Computed values

topaz-type Al2GeO4F2 was studied in DFT-r2SCAN, where its calculated band gap equals 5.23 eV.
tetragonal KNaMgF4 (I4mm, #107) ((001) in-plane biaxial strain of -3.6%) was studied in mBJ, where its effective mass of electrons equals 0.64 m0.